DFT results

Q: What does DFT (r2SCAN) give for Al1 V5 W2 (I4/mmm)?
A: The electric field gradient V_zz at W is 10.4 ×10²¹ V/m², the η of the EFG at W is 0.38, the electric field gradient V_zz at Al is -0.08 ×10²¹ V/m², the η of the EFG at Al is 0.00, the Al NQCC (absolute value) is 0.288 MHz and the highest Al NQR frequency is 0.086 MHz.

Task: estimate the r2SCAN+rVV10 shifted to the HSE06 gap result for C8H20Br2CoN4O4 (P21/c).
Answer: photon energy at which the direct absorption coefficient reaches 1 μm⁻¹ 4.97 eV, calculated onset–gap separation (E_onset − E_gap) 0.89 eV, photon energy at which the direct absorption coefficient reaches 10 μm⁻¹ 6.35 eV, direct-transition absorption coefficient α(589 nm) 0.00 per μm and ideal solar conversion efficiency of a 0.5 micron thick PV cell without phonon-assisted absorption 0.0 %